Calculated properties

r2SCAN+rVV10 predicts that rhombohedral potassium yttrium titanium sulfide (K3Y3TiS8) (R-3m, #166) has a distance between the nearest titanium and sulfur atoms of 2.50 Å, a distance between the nearest yttrium and sulfur atoms of 2.71 Å and a distance between the nearest potassium and sulfur atoms of 3.13 Å.
r2SCAN meta-GGA predicts that orthorhombic yttrium nickel germanide (Y6Ni2Ge) (Immm, #71) has a NN Ni–Ni separation of 2.37 Å, a distance between the nearest yttrium and nickel atoms of 2.72 Å and a distance between the nearest yttrium and germanium atoms of 2.98 Å.